r²SCAN predicts that Dy4MgS7 (dysprosium magnesium sulfide) (Cm) has a density of 5.66 g/cm³ and an energy above competing phases of 21 meV/atom.

HSE06 with independent particles predicts that rutile stannic oxide (P42/mnm) has a Abbe number on HSE06's bands of 32.2, an electronic permittivity by independent particles on HSE06's bands of 3.64 and an absorption coefficient at 193 nm on HSE06's bands of 18.16 per μm. As measured, it has an electronic permittivity of 3.92 (rutile, low temperature).

r²SCAN predicts that NaYSe2 (R-3m) has an energy of formation of -2.00 eV/atom.

r²SCAN predicts that Mg2ZnO3 (magnesium zinc oxide) (Cmc21) has a bulk modulus of 132 GPa.

r2SCAN+rVV10 gives the (010) face of YSc2Te (yttrium scandium telluride) (Cmcm) a surface energy of 1.12 J/m2.

HSE predicts that Ga2CdHg3Ag2S8 (P1) has a computed least direct gap of 1.48 eV, a density of 5.78 g/cm³ and an energy above competing phases of 1 meV/atom.

r²SCAN predicts that MgMnTe2 (magnesium manganese telluride) (R-3m) has a largest atomic moment of 4.51 μB, a magnetisation of 0.00 T and a lead of parallel spins over the best other order of -21 meV per magnetic atom.

AMSET without the carriers' screening of phonons (r2SCAN's bands fitted to HSE06's, without spin-orbit coupling) gives Mg2Ge2As3P (C2) (temperature: 600, bands: hse06, carriers: holes, doping: 19) a mobility of holes at 600 K by AMSET of 65 cm²/(V s), a mobility of holes at 600 K by AMSET along the second-best axis of 56 cm²/(V s), a share of polar phonons in the pure crystal's scattering of holes at 600 K of 90 %, a rate at which polar phonons scatter holes in the pure crystal at 600 K of 48.2 per ps, a mobility with 10¹⁹ holes per cm³ at 600 K by AMSET of 41 cm²/(V s) and a conductivity with 10¹⁹ holes per cm³ at 600 K by AMSET of 65 S/cm.

Eliashberg theory (on r2SCAN's linear response, with PBEsol's spin-orbit correction) predicts that A15 W3Si has a product of λ and the phonons' mean square energy of 203 meV² and a logarithmic mean energy of the phonons that couple in r2SCAN, with any correction for spin-orbit coupling of 18.1 meV.

HSE predicts that TeSe (P1) has a computed least direct gap of 1.09 eV. When Se0.5Te0.5 (alloy, P3121) is measured, the optical gap is 0.75 eV (approximate, nominal composition, optical absorption).

r2SCAN+rVV10 gives ordered Ge0.5Si0.5S2 (I-4) a shear modulus of 20 GPa and a Young's modulus of 49 GPa.

r2SCAN, from the Fermi surface gives BaCu6P2 (P4/mmm) a mean plasma frequency of 4.46 eV.